{"compound": "MgCoO2", "space_group": "R-3m", "method": "PET-OMat-S (machine-learned potential)", "remark": "without LO-TO splitting", "highest optical phonon frequency at Γ [cm^-1]": 542}
{"compound": "monoclinic ordered In₀.₅Al₀.₅Sb", "space_group": "Cm", "method": "PBE0@PBE", "calculated smallest valence-to-conduction band gap at the same k-point [eV]": 1.737}
{"compound": "Y2TaNbO8", "space_group": "C2", "system": "-2.25% biaxial strain in the (100) plane, other dimensions held", "method": "LDA", "remark": "doubtful", "direction-averaged hole mass mh (harmonic mean) [m_e]": 2.071}
{"compound": "orthorhombic molybdenum(VI) oxide (MoO₃)", "space_group": "Cmcm", "method": "LDA", "remark": "doubtful: it includes the strain energy of another functional's geometry", "relative energy E_rel (reference: P21/m structure) [meV/atom]": 20.12}